* diamond cubic Si (Fd-3m), Ir substituting for Si, 1 in 54: PET-OMat-S (machine-learned potential) substitutional energy 0.7 eV
* Ca<sub>2</sub>Al<sub>2</sub>O<sub>5</sub> (Ima2), Al-site Pd (4-fold site), 1 in 8: PBEsol substitutional energy 8.5 eV
* RuNi<sub>3</sub>Si<sub>8</sub> (Fmmm), Si-site Ga, 1 in 16: r²SCAN substitutional energy 0.2 eV
* Ru<sub>2</sub>Cl<sub>5</sub>I (Amm2), Ru-site Sn, 1 in 8: r²SCAN (remark: doubtful: it includes the strain energy of another functional's geometry) substitutional energy -1.0 eV
* YIrSn (Pnma), Ir-site Pt, 1 in 8: r²SCAN+SOC (remark: doubtful: it includes the strain energy of another functional's geometry) substitutional energy -0.8 eV
* HfMoAs (P31m), As-site Ge (9-fold site), 1 in 9: HSE06 (remark: doubtful: it includes the strain energy of another functional's geometry) substitutional energy 0.8 eV
* Ca<sub>2</sub>Au<sub>3</sub>Zn<sub>4</sub>Sn (C222), Au-site Ni (8-fold site), 1 in 9: r²SCAN substitutional energy 0.6 eV
* Ba<sub>3</sub>SiO<sub>5</sub> (I4/mcm), Si-site Nb, 1 in 4: r²SCAN+rVV10 substitutional energy 3.7 eV
* HP-clinoenstatite MgSiO<sub>3</sub>, Si-site As, 1 in 8: r²SCAN substitutional energy 6.6 eV
* 1T-VS<sub>2</sub> (P-3m1), vanadium-site W, 1 in 9: HSE06+D3(BJ) (remark: doubtful: it includes the strain energy of another functional's geometry) substitutional energy 2.4 eV
* In<sub>7</sub>P<sub>5</sub>As<sub>2</sub> (I-4m2), In-site Ge (site 2 of 4), 1 in 14: PET-OMAD-S (machine-learned potential) substitutional energy 0.7 eV
* Co<sub>4</sub>Al<sub>13</sub> (Pnnm), Al-site Ga (site 8 of 15), 1 in 78: HSE06 substitutional energy 0.3 eV
* TaB<sub>2</sub> (P-3m1), Ta-site Cu, 1 in 18: PBEsol substitutional energy 2.2 eV
* K<sub>4</sub>MnCl<sub>6</sub> (Im-3m), Cl-site I, 1 in 18: r²SCAN substitutional energy 0.9 eV
* wurtzite-derived Zn<sub>2</sub>PN<sub>3</sub>, N-site Sb (next to 1 P), 1 in 18: HSE06 substitutional energy 5.8 eV
* ZrOTe (P4/nmm), Te-site I, 1 in 8: PET-OMat-S (machine-learned potential) (remark: doubtful: it includes the strain energy of another functional's geometry) substitutional energy -0.3 eV
* BaYAgTe<sub>3</sub> (Cmcm), Te-site As (3-fold site), 1 in 18: TM (remark: doubtful: it includes the strain energy of another functional's geometry) substitutional energy 1.5 eV
* chalcopyrite AgInS2 (I-42d), Rh substituting for Ag, 1 in 8: r²SCAN substitutional energy 1.4 eV
* Ca2SnGeTe4 (P2/m), Pb substituting for Sn, 1 in 4: MACE-MPA-0 (machine-learned potential) substitutional energy -0.2 eV
* ZrS<sub>2</sub> (P6<sub>3</sub>mc), Zr-site Sb, 1 in 8: r²SCAN+D3(BJ) substitutional energy 5.1 eV
* L12 TiAl3 (Pm-3m), Mo substituting for Ti, 1 in 8: r²SCAN (remark: doubtful) substitutional energy 1.2 eV
* FeRh<sub>4</sub>Si<sub>2</sub> (R-3m), Fe-site Ni, 1 in 4: r²SCAN substitutional energy 0.3 eV
* stannite Cu<sub>2</sub>HgSnSe<sub>4</sub> (I-42m), Cu-site Zn, 1 in 8: r²SCAN substitutional energy -0.3 eV
* Au7AgIn2Sn2 (C2/m), Ga substituting for Sn, 1 in 4: HSE06 (remark: doubtful: it includes the strain energy of another functional's geometry) substitutional energy 0.2 eV
* Ga3AlN4 (R3m), As substituting for N (site 4 of 4), 1 in 16: SevenNet-0 (machine-learned potential) substitutional energy 5.8 eV
* La<sub>8</sub>Rh<sub>5</sub>Ag (I-4), Rh-site Ir (site 2 of 2), 1 in 10: rev-vdW-DF2 (remark: doubtful: it includes the strain energy of another functional's geometry) substitutional energy 0.1 eV
* TiCoCu (P4/nmm), Cu-site Pd, 1 in 8: r²SCAN (remark: doubtful: it includes the strain energy of another functional's geometry) substitutional energy -1.2 eV
* Cd<sub>3</sub>HgS<sub>3</sub>Se (Cm), Hg-site In, 1 in 4: HSE06 (remark: doubtful: it includes the strain energy of another functional's geometry) substitutional energy -0.1 eV
* MgV<sub>4</sub>S<sub>8</sub> (F-43m), S-site P (4-fold site), 1 in 32: r²SCAN substitutional energy 2.3 eV
* TlHCl<sub>2</sub> (P2<sub>1</sub>/m), Tl-site Pb, 1 in 8: LDA (remark: doubtful: it includes the strain energy of another functional's geometry) substitutional energy 1.0 eV
* Cs<sub>2</sub>ZnSnTe<sub>4</sub> (I-42m), Sn-site Pb, 1 in 4: HSE06 (remark: doubtful: it includes the strain energy of another functional's geometry) substitutional energy 0.6 eV
* LiAlSi<sub>2</sub>O<sub>6</sub> (C222), Al-site Hg, 1 in 4: r²SCAN substitutional energy 10.0 eV